First-principles data

| Crystal | Case | Method | Remark | Core-level C 1s binding-energy shift (relative to C bonded to 3 H and C in gaseous Si(nPr)(OMe)3) [eV] |
|---|---|---|---|---|
| (101) face of alpha-cristobalite SiO2 with 2.4 O-bound trimethylsilyl groups and 2.4 OH groups per square nanometre | C atom (in a molecule with no bond to the surface; bonded to 3 H and C) of intact adsorbed Si(nPr)(OMe)3, coverage 0.61 per nm² | HSE06 ΔSCF on r2SCAN+rVV10 geometries | not checked against measurements; one of several forms of this termination | -0.32 |